DFT results

When the (010) surface of Na2UO3 (C2/m) (15.3 Å film) is calculated with PBEsol, the average nearest-neighbor distance is 2.240 Å, the film thickness (nucleus to nucleus) is 13.58 Å and the minimum interatomic distance is 1.935 Å.
We ran r2SCAN on the (001) surface of MgIr2O6 (P42/mnm) (18.5 Å film) and found that its average nearest-neighbor distance is 1.906 Å, its film thickness (nucleus to nucleus) is 18.25 Å and its minimum interatomic distance is 1.760 Å.